DFT results

According to r2SCAN, the (10-10) surface of FeIr3 (P63/mmc) has a WF of 5.0 eV.